Computed values

NaBaBi [Pnma, orthorhombic] was studied in r²SCAN+rVV10, where its calculated band gap Eg equals 1.08 eV.